transition-state theory on rev-vdW-DF2//r2SCAN+rVV10 gives the reaction O-[C3H9Si]* + TiBr4 → O-TiBr3* + [C3H9Si]Br at a full inhibitor layer of (dimethylamino)trimethylsilane (bound by SiMe3(NMe2) + H* → SiC3H9* + C2H7N; 0.7 per nm²) on methylated amorphous SiO2 (a model of SiOCH), with 2.8 Si-CH3 and 1.4 OH per nm² (1.45 nm² cell, gas at 10 Pa) (remark: not checked against measurements; one patch of a glass that a learned potential made; the slab may have a lower form; with estimated vibrations) a log10 of the first-order rate constant for reaction of the adsorbed species, in s⁻¹, at 400 °C of -0.7.